DFT results

PET-MAD-S 1.6 (machine-learned potential) predicts that CdAsP (C2) has a modulus of rigidity (Hill average) of 22.59 GPa, a modulus of elasticity (Hill average) of 57.53 GPa, a Poisson's ratio (Voigt–Reuss–Hill average) of 0.274, an isotropic aggregate V$_P$ of 3.796 km/s, an isotropic aggregate V$_S$ of 2.119 km/s and a Debye characteristic temperature from elastic data of 243.4 K.

EAM (force field) predicts that AgCu$_2$Al (I-4m2) has a modulus of rigidity (Hill average) of 31.75 GPa, a modulus of elasticity (Hill average) of 87.49 GPa, an elastic stiffness coefficient c$_{11}$ of 141.3 GPa, an elastic stiffness coefficient c$_{12}$ of 111.5 GPa, an elastic stiffness coefficient c$_{13}$ of 107.1 GPa and an elastic stiffness coefficient c$_{33}$ of 139.8 GPa.

GGA-PBEsol predicts that ordered MgS$_{0.5}$Se$_{0.25}$Te$_{0.25}$ (I-42m) has a modulus of rigidity (Hill average) of 15.17 GPa, a modulus of elasticity (Hill average) of 41.21 GPa, an elastic stiffness coefficient c$_{11}$ of 62.02 GPa, an elastic stiffness coefficient c$_{12}$ of 42.77 GPa and an elastic stiffness coefficient c$_{13}$ of 42.92 GPa.

PBE0 gives ZnGa$_2$Te$_2$Se$_2$ (C2) a modulus of rigidity (Hill average) of 23.54 GPa, a modulus of elasticity (Hill average) of 58.39 GPa, a highest Γ-point phonon frequency of the simulation cell of 240.6 cm⁻¹, a Poisson's ratio (Voigt–Reuss–Hill average) of 0.240, an isotropic aggregate V$_P$ of 3.608 km/s and an isotropic aggregate V$_S$ of 2.109 km/s.

MACE-MPA-0 (machine-learned potential) gives ordered In$_{0.6}$Ga$_{0.4}$P$_{0.4}$As$_{0.6}$ (R3m) a modulus of rigidity (Hill average) of 25.60 GPa, a modulus of elasticity (Hill average) of 67.07 GPa, an elastic stiffness coefficient c$_{11}$ of 98.99 GPa, an elastic stiffness coefficient c$_{12}$ of 41.92 GPa, an elastic stiffness coefficient c$_{13}$ of 34.05 GPa and an elastic stiffness coefficient c$_{33}$ of 112.4 GPa.

PET-OMat-S (machine-learned potential) gives Ag6Au2TeSe3 (R3, #146) a modulus of rigidity (Hill average) of 6.94 GPa, a modulus of elasticity (Hill average) of 19.83 GPa, a highest Γ-point phonon frequency of the simulation cell of 205.3 cm⁻¹, an enthalpy of mixing ΔH$_{mix}$ from the R32 end members Ag$_3$AuSe$_2$ and Ag$_3$AuTe$_2$ of 1.342 meV/atom, a Poisson's ratio (Voigt–Reuss–Hill average) of 0.429 and an isotropic aggregate V$_P$ of 2.607 km/s.

PET-OMat-S (machine-learned potential) gives FeCo$_5$Te$_6$ (R-3) a modulus of rigidity (Hill average) of 50.64 GPa, a modulus of elasticity (Hill average) of 129.0 GPa, a highest Γ-point phonon frequency of the simulation cell of 219.4 cm⁻¹, an enthalpy of mixing ΔH$_{mix}$ from the P63/mmc end members CoTe and FeTe of 1.634 meV/atom, a Poisson's ratio (Voigt–Reuss–Hill average) of 0.273 and an isotropic aggregate V$_P$ of 4.281 km/s.

MACE-MPA-0 (machine-learned potential) predicts that Ca2PtO4 (Cmmm) has a modulus of rigidity (Hill average) of 47.82 GPa, a modulus of elasticity (Hill average) of 123.1 GPa, a Poisson's ratio (Voigt–Reuss–Hill average) of 0.288, an isotropic aggregate V$_P$ of 5.393 km/s, an isotropic aggregate V$_S$ of 2.945 km/s and a Debye characteristic temperature from elastic data of 400.1 K.

MACE-MPA-0 (machine-learned potential) predicts that Cu$_2$In$_2$SnSb (P-4m2) has a modulus of rigidity (Hill average) of 13.03 GPa, a modulus of elasticity (Hill average) of 36.20 GPa, an elastic stiffness coefficient c$_{11}$ of 71.77 GPa, an elastic stiffness coefficient c$_{12}$ of 55.08 GPa, an elastic stiffness coefficient c$_{13}$ of 40.66 GPa and an elastic stiffness coefficient c$_{33}$ of 76.76 GPa.

MACE-MPA-0 (machine-learned potential) predicts that CuMgZnAlTe$_4$ (I-4) has a modulus of rigidity (Hill average) of 17.89 GPa, a modulus of elasticity (Hill average) of 47.29 GPa, a highest Γ-point phonon frequency of the simulation cell of 276.1 cm⁻¹, an enthalpy of mixing ΔH$_{mix}$ from the I-42m end members CuZn$_2$AlTe$_4$ and CuMg$_2$AlTe$_4$ of 0.838 meV/atom, a Poisson's ratio (Voigt–Reuss–Hill average) of 0.322 and an isotropic aggregate V$_P$ of 3.789 km/s.

CHGNet 0.3.0 (machine-learned potential) predicts that Mg$_2$NbO$_3$ (C2/m) has a modulus of rigidity (Hill average) of 38.65 GPa, a modulus of elasticity (Hill average) of 108.9 GPa, a highest Γ-point phonon frequency of the simulation cell of 552.8 cm⁻¹, a Poisson's ratio (Voigt–Reuss–Hill average) of 0.409, an isotropic aggregate V$_P$ of 6.969 km/s and an isotropic aggregate V$_S$ of 2.734 km/s.

r2SCAN meta-GGA predicts that cristobalite-type boron phosphate (I-4) (P = 12 GPa) has a modulus of rigidity (Hill average) of 78.57 GPa, a modulus of elasticity (Hill average) of 190.7 GPa, an elastic stiffness coefficient c$_{11}$ of 202.3 GPa, an elastic stiffness coefficient c$_{12}$ of -1.83 GPa and an elastic stiffness coefficient c$_{13}$ of 111.7 GPa.

PET-MAD-S 1.6 (machine-learned potential) gives ordered Mg$_{0.5}$Cd$_{0.5}$SiP$_2$ (I-4) a modulus of rigidity (Hill average) of 38.24 GPa, a modulus of elasticity (Hill average) of 98.17 GPa, an elastic stiffness coefficient c$_{11}$ of 118.5 GPa, an elastic stiffness coefficient c$_{12}$ of 55.10 GPa, an elastic stiffness coefficient c$_{13}$ of 60.82 GPa and an elastic stiffness coefficient c$_{33}$ of 93.13 GPa.

GGA-PBEsol gives Y$_2$S$_2$Se (Immm) a modulus of rigidity (Hill average) of 26.14 GPa, a modulus of elasticity (Hill average) of 67.51 GPa, a Poisson's ratio (Voigt–Reuss–Hill average) of 0.291, an isotropic aggregate V$_P$ of 4.719 km/s and an isotropic aggregate V$_S$ of 2.560 km/s.

SevenNet-0 (machine-learned potential) predicts that Hf$_2$CN$_4$ (P-3m1) has a modulus of rigidity (Hill average) of 32.03 GPa, a modulus of elasticity (Hill average) of 90.07 GPa, an elastic stiffness coefficient c$_{11}$ of 214.6 GPa, an elastic stiffness coefficient c$_{12}$ of 117.9 GPa, an elastic stiffness coefficient c$_{13}$ of 120.2 GPa and an elastic stiffness coefficient c$_{33}$ of 318.2 GPa.

GFN1-xTB (tight binding) gives Cu$_2$HgBr$_3$I (P1) a modulus of rigidity (Hill average) of 8.78 GPa, a modulus of elasticity (Hill average) of 22.74 GPa, a Poisson's ratio (Voigt–Reuss–Hill average) of 0.295, an isotropic aggregate V$_P$ of 2.345 km/s, an isotropic aggregate V$_S$ of 1.265 km/s and a Debye characteristic temperature from elastic data of 135.3 K.

SevenNet-l3i5 (machine-learned potential) predicts that Ti$_2$RhPtIn$_2$ (P-6m2) has a modulus of rigidity (Hill average) of 20.13 GPa, a modulus of elasticity (Hill average) of 57.63 GPa, an elastic stiffness coefficient c$_{11}$ of 179.7 GPa, an elastic stiffness coefficient c$_{12}$ of 156.8 GPa, an elastic stiffness coefficient c$_{13}$ of 87.77 GPa and an elastic stiffness coefficient c$_{33}$ of 237.8 GPa.

PET-OMAD-S (machine-learned potential) predicts that Pb$_3$S$_2$BrCl (Cm) has a modulus of rigidity (Hill average) of 8.57 GPa, a modulus of elasticity (Hill average) of 22.69 GPa, a highest Γ-point phonon frequency of the simulation cell of 226.3 cm⁻¹, a Poisson's ratio (Voigt–Reuss–Hill average) of 0.325, an isotropic aggregate V$_P$ of 2.333 km/s and an isotropic aggregate V$_S$ of 1.189 km/s.

SevenNet-l3i5 (machine-learned potential) gives Ir2Ag3 (R-3m) a modulus of rigidity (Hill average) of 38.31 GPa, a modulus of elasticity (Hill average) of 106.0 GPa, an elastic stiffness coefficient c$_{11}$ of 287.9 GPa, an elastic stiffness coefficient c$_{12}$ of 153.7 GPa, an elastic stiffness coefficient c$_{13}$ of 99.60 GPa and an elastic stiffness coefficient c$_{33}$ of 168.9 GPa.

PET-OMAD-S (machine-learned potential) gives La$_2$ScSnN (P4/mmm) a modulus of rigidity (Hill average) of 32.62 GPa, a modulus of elasticity (Hill average) of 85.61 GPa, an elastic stiffness coefficient c$_{11}$ of 143.8 GPa, an elastic stiffness coefficient c$_{12}$ of 30.07 GPa, an elastic stiffness coefficient c$_{13}$ of 43.38 GPa and an elastic stiffness coefficient c$_{33}$ of 166.4 GPa.

PET-OMAD-S (machine-learned potential) predicts that Mg$_2$ScPd$_3$ (P4/mmm) has a modulus of rigidity (Hill average) of 28.44 GPa, a modulus of elasticity (Hill average) of 77.89 GPa, an elastic stiffness coefficient c$_{11}$ of 113.0 GPa, an elastic stiffness coefficient c$_{12}$ of 94.29 GPa, an elastic stiffness coefficient c$_{13}$ of 92.32 GPa and an elastic stiffness coefficient c$_{33}$ of 111.9 GPa.

r2SCAN meta-GGA gives Mg4AgPt3Sb4 (P-43m) a modulus of rigidity (Hill average) of 38.28 GPa, a modulus of elasticity (Hill average) of 100.7 GPa, a highest Γ-point phonon frequency of the simulation cell of 250.6 cm⁻¹, a Poisson's ratio (Voigt–Reuss–Hill average) of 0.315, an isotropic aggregate V$_P$ of 4.127 km/s and an isotropic aggregate V$_S$ of 2.143 km/s.

PET-MAD-S 1.6 (machine-learned potential) gives Ba3Mg3SbAs2H3 (R3) a modulus of rigidity (Hill average) of 24.79 GPa, a modulus of elasticity (Hill average) of 60.76 GPa, a highest Γ-point phonon frequency of the simulation cell of 1074 cm⁻¹, an enthalpy of mixing ΔH$_{mix}$ from the P3m1 end members BaMgAsH and BaMgSbH of 2.554 meV/atom, a Poisson's ratio (Voigt–Reuss–Hill average) of 0.225 and an isotropic aggregate V$_P$ of 3.974 km/s.

MACE-MPA-0 (machine-learned potential) predicts that TiAuZn$_2$ (P4/mmm) has a modulus of rigidity (Hill average) of 46.01 GPa, a modulus of elasticity (Hill average) of 122.2 GPa, an elastic stiffness coefficient c$_{11}$ of 152.8 GPa, an elastic stiffness coefficient c$_{12}$ of 102.0 GPa, an elastic stiffness coefficient c$_{13}$ of 99.99 GPa and an elastic stiffness coefficient c$_{33}$ of 154.0 GPa.